Calculations on Mg₂MnWO₆ (P2₁/c) with r2SCAN+U yield an avg. Bader vol. (Mg) of 5.0 Å³, an avg. Bader vol. (Mn) of 9.8 Å³, an avg. Bader vol. (W) of 8.4 Å³ and an avg. Bader vol. (O) of 13.2 Å³.
Calculations on RhGe₂ (I4/mcm) with r²SCAN yield a volume per atom of 15.7 A^3/atom.
Calculations on In4GeS3 (Pmmn) with r2SCAN+rVV10 yield a Drude plasma energy ħΩ_p of 3.64 eV, a root-mean-square Fermi velocity of 8.11 ×10⁵ m/s, a ρ0λ product of 31.2 ×10⁻¹⁶ Ω m², an ωp,min of 2.43 eV, a largest principal plasma frequency of 5.05 eV and a ρλ product along the best axis of 16.6 ×10⁻¹⁶ Ω m².
Calculations on Tl₄VSe₄ (I4̄2m) with HSE06 yield a calculated bandgap of 0.43 eV.
Calculations on TiTa₂Ge₂ (P4/mbm) with r²SCAN yield a ρλ along the worst axis of 36.3 ×10⁻¹⁶ Ω m².
With r2SCAN+U, we obtain for ZnCoF₅ (P1̄) a mean Bader charge on zinc atoms of 1.57 e, a mean Bader charge on cobalt atoms of 2.01 e and a mean Bader charge on fluorine atoms of -0.72 e.
With r2SCAN + SOC, we obtain for NH4NaS (R-3m) a spin-splitting energy ΔE (VB) of 0.00 meV, a valence-band spin-splitting coefficient α of 0.00 eV Å, a conduction-electron spin splitting of 0.00 meV and a conduction band spin splitting parameter αc of 0.00 eV Å.
Calculations on CaIrSn₂ (Cmcm) with r²SCAN yield an unscreened free-carrier plasma energy ħω_p of 4.04 eV, a minimum Drude plasma frequency over polarization directions of 3.30 eV, a lowest volume plasmon energy Ep of 15.49 eV, a solar absorptance of an opaque sample of 48 %, a T_lum (film thickness 10 nm) of 29 % and a hyperbolic bandwidth of 0.00 eV.
With r²SCAN, we obtain for ScZrSnC (P6₃mc) an unscreened free-carrier plasma energy ħω_p of 3.66 eV, a minimum Drude plasma frequency over polarization directions of 1.11 eV, a lowest volume plasmon energy Ep of 15.34 eV, a solar absorptance of an opaque sample of 46 %, a T_lum (film thickness 10 nm) of 27 % and a hyperbolic bandwidth of 0.08 eV.
Calculations on KMgScCl₆ (P3̄1c) with r2SCAN+rVV10 yield an electron effective mass of 47.00 m₀.
Calculations on Li2MgPdF6 (P1) with r²SCAN yield a nearest-neighbour Li–F distance of 1.82 Å, a nearest-neighbour Mg–F distance of 1.93 Å and a nearest-neighbour Pd–F distance of 1.97 Å.
With r2SCAN+rVV10, we obtain for K₄Ge(P₂S₆)₂ (C2/c) an elastic shear modulus of 8.6 GPa, a Young modulus of 21.8 GPa, a Poisson's ratio ν of 0.27, a density of 2.30 g/cm^3, a bulk modulus of 15.4 GPa and a universal elastic anisotropy (AU) of 0.67. Measurements on K4Ge(P2S6)2 (monoclinic) find a density of 2.251 g/cm³ (single crystal, calculated from X-ray cell).